According to B3LYP, hexagonal ScGaO3 (P63/mmc, #194) (+2% uniaxial strain along [0001]) has a calculated minimum direct band gap of 4.987 eV.